{"formula": "La4In3GaO12", "sg": "P-1", "xc": "HSE06", "mean distance from Ga to its 6 nearest neighbours [Å]": 2.035}
{"formula": "Ga₄Se₃S₂", "sg": "C2/m, No. 12", "xc": "r2SCAN", "mean distance from Ga to its 6 nearest neighbours [Å]": 2.625}
{"formula": "YGaCu₂O₄", "sg": "Imm2, No. 44", "xc": "r2SCAN", "mean distance from Ga to its 6 nearest neighbours [Å]": 2.046}
{"formula": "Sc₂In₂Ga₃N₇", "sg": "Cm, No. 8", "xc": "HSE06", "mean distance from Ga to its 6 nearest neighbours [Å]": 2.184}